First-principles data

* m-phase HfO$_2$ (P21/c) containing lutetium at 6.25% and niobium at 6.25% of all cations, fully relaxed, single Hf$_{28}$Lu$_2$Nb$_2$O$_{64}$ SQS: HSE06 on r2SCAN+rVV10 geometries (remark: not checked against measurements) energy relative to the polar Pca21 phase -63.5 meV per formula unit
* the gas-phase reaction Ni(acac)2 → Ni(acac) + acac, acac: acetylacetonato: a collision-limit estimate on r2SCAN-D4//PBE0-D3(BJ) (remark: not checked against measurements; a ground state's spin is unsure; the program warned about an electronic state) log10 of an upper bound on the high-pressure rate constant in s⁻¹ (200 °C) -21.8, log10 of an upper bound on the high-pressure rate constant in s⁻¹ (300 °C) -14.2, log10 of an upper bound on the high-pressure rate constant in s⁻¹ (400 °C) -8.8
* monoclinic HfO$_2$, vacant Hf site (Va$_\text{Hf}$), charge -3, spin 1/2, about C1 symmetry, nucleus: O with 2 Hf at 2.05 to 2.09 Å and 1 O at 2.20 Å, with the most spin: hybrid DFT (HSE06) (remark: this charge is never the stable one) isotropic ¹⁷O hyperfine coupling a -46.3 MHz, axial ¹⁷O hyperfine coupling b (A∥ = a + 2b) -121 MHz, quadrupole coupling eQVzz/h of ¹⁷O -13.0 MHz, field-gradient asymmetry η 0.21, net spin on the atom (in its Voronoi cell) 0.786 electrons, net s spin on the atom (in its PAW sphere) 0.012 electrons
* gas-phase reaction Hf(GeH3)Cl3 → HfCl3 + GeH3: CCSD(T)//PBE0-D3(BJ) (remark: not checked against measurements) bond dissociation enthalpy at 298 K 256.5 kJ/mol